SnCu₂Cl₆ (R3̄) by DFT (LDA) (remark: doubtful) → reciprocal of the direction-averaged inverse hole effective mass 3.473 m_0
Au6TaNbS8 (P-4m2) by BLYP → reciprocal of the direction-averaged inverse hole effective mass 0.637 m_0
zinc metaborate (Cccm) by DFT-PBEsol (remark: doubtful) → reciprocal of the direction-averaged inverse hole effective mass 4.881 m_0
Ag2GaBSSe3 (P1) by DFT (LDA) → reciprocal of the direction-averaged inverse hole effective mass 0.681 m_0
B₅As₂Sb₃ (Imm2) by DFT (LDA) → reciprocal of the direction-averaged inverse hole effective mass 0.245 m_0
Zn₃MgSe₂STe (Cm) by DFT-r2SCAN → reciprocal of the direction-averaged inverse hole effective mass 0.358 m_0
PdYP (F4̄3m) by EV93 → reciprocal of the direction-averaged inverse hole effective mass 0.159 m_0
ScCdCuS₃ (Cm) by TASK (remark: doubtful) → reciprocal of the direction-averaged inverse hole effective mass 1.745 m_0
KHI2 (I4/mcm) by DFT (LDA) → reciprocal of the direction-averaged inverse hole effective mass 0.631 m_0
Cd₃BeSe₄ (I4̄2m) by DFT (LDA) → reciprocal of the direction-averaged inverse hole effective mass 0.203 m_0
BaCd3Sn2O8 (Pm) by DFT-PBEsol (remark: doubtful) → reciprocal of the direction-averaged inverse hole effective mass 2.424 m_0
Cd₂BaC₃N₆ (C2/m) by DFT (LDA) → reciprocal of the direction-averaged inverse hole effective mass 0.901 m_0
Mg2LaNbO6 (R3) by DFT-PBEsol → reciprocal of the direction-averaged inverse hole effective mass 1.629 m_0, Hill shear modulus 60.76 GPa, modulus of elasticity (Hill average) 156.5 GPa, c11 236.3 GPa, c12 103.1 GPa
NbInTlNaTe₄ (I222) by DFT-PBEsol → reciprocal of the direction-averaged inverse hole effective mass 0.411 m_0, Hill shear modulus 5.08 GPa, modulus of elasticity (Hill average) 14.11 GPa, Poisson's ratio from the Hill-averaged bulk and shear moduli 0.390, speed of sound (longitudinal, polycrystalline) 2.153 km s⁻¹
Ga₂Na₂TeSe₃ (C2) by AM05 → reciprocal of the direction-averaged inverse hole effective mass 0.462 m_0
NiZn₅O₆ (C2/m) by DFT-PBEsol (remark: doubtful) → reciprocal of the direction-averaged inverse hole effective mass 1.105 m_0
ZrCu₄S₄ (I4̄2m) by MS-B86bl → reciprocal of the direction-averaged inverse hole effective mass 1.951 m_0
C5As4 (R3c) by rVV10 → reciprocal of the direction-averaged inverse hole effective mass 0.849 m_0, Hill shear modulus 2.62 GPa, modulus of elasticity (Hill average) 7.15 GPa, c11 11.25 GPa, c12 8.54 GPa
Zn₃MgSe₄ (P4̄3m) by vdW-DF3-opt2 → reciprocal of the direction-averaged inverse hole effective mass 0.266 m_0, Hill shear modulus 23.16 GPa, modulus of elasticity (Hill average) 61.27 GPa, c11 76.49 GPa, c12 48.06 GPa
Al₆GaBN₈ (F4̄3m) by DFT-r2SCAN (remark: doubtful) → reciprocal of the direction-averaged inverse hole effective mass 0.670 m_0
Y₂S₂Te (P3̄m1) by DFT-PBEsol → reciprocal of the direction-averaged inverse hole effective mass 0.356 m_0, Hill shear modulus 25.03 GPa, modulus of elasticity (Hill average) 66.72 GPa, c11 93.98 GPa, c12 59.35 GPa
K2InBiBr6 (R3) by DFT-PBEsol → reciprocal of the direction-averaged inverse hole effective mass 0.258 m_0, Hill shear modulus 4.70 GPa, modulus of elasticity (Hill average) 12.84 GPa, c11 23.32 GPa, c12 14.85 GPa, c13 13.46 GPa
NaRbI₂O₆ (Pm) by r2SCAN+rVV10 → reciprocal of the direction-averaged inverse hole effective mass 0.609 m_0
GaIn₄BP₆ (C222) by DFT-r2SCAN → reciprocal of the direction-averaged inverse hole effective mass 0.202 m_0
SnGeSeTe (R3m) by DFT-PBEsol → reciprocal of the direction-averaged inverse hole effective mass 0.201 m_0
CaMg3H4N4 (P2) by AM05 (remark: doubtful) → reciprocal of the direction-averaged inverse hole effective mass 1.872 m_0
HgTlCsS₂ (P2/c) by DFT-r2SCAN (remark: doubtful) → reciprocal of the direction-averaged inverse hole effective mass 1.005 m_0
CdMgAs₄ (F222), SL with (m, n) = (1, 1) by TASK → reciprocal of the direction-averaged inverse hole effective mass 0.315 m_0
Li2BaSrP2 (P-3m1) by DFT-r2SCAN → reciprocal of the direction-averaged inverse hole effective mass 0.345 m_0
MgK₂Te₂ (Ibam) by DFT-r2SCAN → reciprocal of the direction-averaged inverse hole effective mass 1.806 m_0
Ba4H4AtCl3 (I4mm) by SCAN+rVV10 → reciprocal of the direction-averaged inverse hole effective mass 0.998 m_0, ΔH_mix relative to BaHAt (P4/nmm) and BaHCl (P4/nmm) 46.03 meV atom⁻¹
NaBiTi2O6 (Pmm2) by DFT-r2SCAN → reciprocal of the direction-averaged inverse hole effective mass 1.563 m_0